GGA-PBEsol run on ordered Zr0.5Ti0.5N [Pmmn, #59], (010) surface plane, t_film = 6.7 Å (remark: doubtful: it includes the strain energy of another functional's geometry) finished: surface formation energy = 1.52 J/m²
GGA-PBEsol run on TiTaNbC3 [I4mm, #107], (110) surface plane, t_film = 4.4 Å finished: surface formation energy = 1.98 J/m²
MEAM (force field) run on L12 PdNi3, (111) surface plane, t_film = 4.2 Å finished: surface formation energy = 1.51 J/m²
GGA-PBE run on MoRuGe2 [P21, #4], (100) surface plane, t_film = 14.7 Å (remark: doubtful: it includes the strain energy of another functional's geometry) finished: surface formation energy = 1.97 J/m²
SevenNet-0 (machine-learned potential) run on PdNi [R-3m, #166], (11-20) surface plane, t_film = 6.6 Å finished: surface formation energy = 1.60 J/m²
GGA-PBE run on PtCu4 [Immm, #71], (001) surface plane, t_film = 13.2 Å finished: surface formation energy = 1.64 J/m²
MACE-MPA-0 (machine-learned potential) run on AuIn4 [Ccce], (001) surface, 9.6 Å film finished: surface formation energy = 0.51 J/m²
GGA-PBEsol run on Ta2NbC3 [P-3m1, #164], (10-10) surface plane, t_film = 10.9 Å finished: surface formation energy = 3.70 J/m²